Crystal & Space group & Case & Functional & Directionally averaged tensile surface stress [N/m] \\
\hline
Y2Pd & Pnma & (001) surface, ending in Y over YPd & r2SCAN & 1.0 \\
Ca$_2$CuZn$_2$P$_3$ (10$\bar{1}$2) & P6$_3$/mmc & top layer half a plane of Ca, then Cu (out of CuP$_2$), 2 P (out of CuP$_2$), Zn, half a plane of Ca and Zn & r2SCAN & -0.2 \\